Task: estimate the HSE06-D3(BJ)//r2SCAN+rVV10 with a ωB97M-V cluster correction result for the etch step (*O)2SiF2 + H(g) → (*O)SiHF2 + *O• (H• breaking the Si-O back bond, from the Si side) on a-SiO2 surface at a coverage of 4.1 F nm⁻² (cleaving the 1.60 Å bond of one Si at the site, initially bound to F (1.56, 1.58 Å) and O (1.60, 1.61 Å), 1.45 nm² slab cell) (remark: r2SCAN+rVV10 missed its lab check on barriers; a lower path may exist; one patch of a glass that a learned potential made; one site of one small amorphous model; semilocal DFT tends to lower or remove radicals' barriers; the surface is metastable, as it has a lower form).
Answer: activation energy from the adsorbed state 2.62 eV, TS energy relative to isolated reactants 2.65 eV, Ea (reverse) 0.69 eV and effective barrier (largest energy rise from an earlier to a later state along the pathway) 2.65 eV

Q: What does rev-vdW-DF2//r2SCAN+rVV10 give for the reaction GeH4(g) → GeH3* + H* (dissociative adsorption) at neighbouring atoms of two dimers in one row (bare Si and bare Si) on H/Si(001)-(2×1), H-covered everywhere but the reaction site (in-plane supercell area 2.36 nm²) (remark: r2SCAN+rVV10 missed its lab check on barriers; the saddle may be that of another motion)?
A: The activation energy from the adsorbed state is 0.03 eV, the ETS relative to separated reactants is -0.34 eV and the energy barrier of the reverse step is 2.25 eV.